DFT results

formula  space group  case  functional  lattice thermal conductivity κ_L in the a direction [W/m-K]  lattice thermal conductivity κ_l in the b direction [W/m-K]  lattice thermal conductivity along [001] [W/m-K]
SnPtSr2O6  #14  at a temperature of 600 K  r²SCAN  2.2  2.1  2.2